{"compound": "perovskite BaTiO₃:Nd,Al (2 Nd_Ba + 2 Al_Ti per 8 f.u.)", "system": "a single unstressed quasi-random cell", "method": "r2SCAN+rVV10", "remark": "not checked against measurements", "formation energy relative to 0.75 perovskite BaTiO₃ + 0.25 perovskite NdAlO₃ [meV per formula unit]": 184.7}